Simulation summary

[LAK on r²SCAN geometries] amorphous Ga-Zn mixed oxide with a molar Ga-to-Zn ratio of 1:5, Zn atom (bonded to 4 O; 2.64 Å from the defect) at interstitial H (charge +1; as a hydroxyl; nearest metals Zn at 2.5 Å, Zn at 2.6 Å, Zn at 2.6 Å, Zn at 2.7 Å and Zn at 2.7 Å) (remark: such values missed their lab check; a learned potential made the glass; includes a lasting rearrangement of the glass): ⁶⁷Zn C_Q = 17.2 MHz